DFT results

crystal & system & method & remark & Ru 3d5/2 core-level binding energy (CLBE, Fermi-level reference, aligned to one measured peak) [eV] & XPS chemical shift of Ru 3d5/2 from the substrate component [eV] \\
\hline
Ru(0001) with one hcp-bound O atom per four top-layer Ru atoms (2×2 periodicity) & surface Ru atom (bonded to H and 9 Ru, and to C and Mo of the adsorbate; 1.1 Å below the adsorbate-free surface's top heavy atom) beside intact adsorbed Mo(C6H6)2, 0.99 nm⁻² coverage & RPBE ΔSCF on r2SCAN+rVV10 geometries & its lab check passed, but had no case like this; partly dissociated, with a bond stretched by over 18%; at best metastable, as a reacted form is lower; a bond of the surface opens & 279.74 & -0.25 \\